Calculated properties

Q: What does HSE06 hybrid DFT give for an oxygen-on-nitrogen substitution (site 4 of 5) in scandium aluminum nitride (ScAl4N5) (space group Cm, no. 8) (on 1 of 15 sublattice sites) (remark: doubtful)?
A: The net magnetic moment of the simulation cell (spin only) is 0.250 μ_B and the largest local spin magnetic moment μ_spin is 0.039 μ_B.

Q: What does r2SCAN meta-GGA give for a zirconium-on-yttrium substitution (8-fold site) in Mn5Si3-type Y5Si3 (on 1 of 20 sublattice sites)?
A: The near-Fermi-level density of states (DOS, window half-width ≈ 0.4 eV) is 0.605 states/eV per atom.

Q: What does SCAN+rVV10 give for a silicon-on-lithium substitution (4-fold site) in lithium oxide (space group Pnma, no. 62) (on 1 of 32 sublattice sites)?
A: The net magnetic moment of the simulation cell (spin only) is 1 μ_B and the largest local spin magnetic moment μ_spin is 0.176 μ_B.

Task: estimate the DFT-LDA result for NaLiNiO2 (space group P3m1).
Answer: near-Fermi-level density of states (DOS, window half-width ≈ 0.4 eV) 0.458 states/eV per atom, electron spin polarization in an energy window around EF -77.65 % and largest local spin magnetic moment μ_spin 1.448 μ_B

Q: What does r2SCAN meta-GGA give for Mo6CoRh (space group Pm-3)?
A: The Voigt-Reuss-Hill Poisson ratio ν_VRH is 0.322, the polycrystalline longitudinal elastic wave velocity vl is 6.335 km s⁻¹, the polycrystalline transverse sound velocity is 3.245 km s⁻¹ and the elastic Debye temperature θD is 439.7 K.

Task: estimate the HSE06 hybrid DFT result for a (100) slab of zirconium tantalum nitride (ZrTa2N) (space group P4/nmm, no. 129) (4.9 Å thick film).
Answer: computed electronic band gap 0.00 eV

Task: estimate the GGA-PBEsol result for K2AuAsS4 (space group P21/m, no. 11).
Answer: computed maximum gap around the Fermi energy 0.637 eV and computed energy gap between occupied and unoccupied states 0.637 eV

Q: What does SevenNet-l3i5 (machine-learned potential) give for a (100) slab of SrAuZn2Sn intermetallic (space group I4mm, no. 107) (4.4 Å thick film)?
A: The surface energy per unit area is 0.47 J m⁻².

Q: What does PBEsol+DMFT give for a neutral hafnium vacancy in HfMn4Ga intermetallic (space group F-43m, no. 216) (24-atom supercell)?
A: The largest persistent d-electron local moment in the paramagnet is 1.220 μ_B and the largest unscreened (instantaneous) d-shell local moment is 2.364 μ_B.

Q: What does HSE06 hybrid DFT give for magnesium cadmium selenide (MgCd3Se4) (space group P-43m, no. 215)?
A: The mass per unit volume is 4.967 g/cm³, the mean nearest-neighbor separation is 2.612 angstrom, the cell length a is 6.095 angstrom, the mean separation ⟨d⟩ between cadmium and its 4 closest neighbors is 2.658 angstrom and the mean separation ⟨d⟩ between magnesium and its 4 closest neighbors is 2.585 angstrom.

Q: What does optB88-vdW give for a neutral antimony vacancy in Ba2AgSbO6 (space group I4/m, no. 87) (50-atom supercell) (remark: doubtful)?
A: The computed maximum gap around the Fermi energy is 0.302 eV.

Q: What does r2SCAN meta-GGA give for NbAl8 intermetallic (space group R3m, no. 160) (distant pair) (remark: doubtful: the cell, or its vacuum, may be too small for this result)?
A: The E(pair) − E(isolated defects) is 0.300 eV.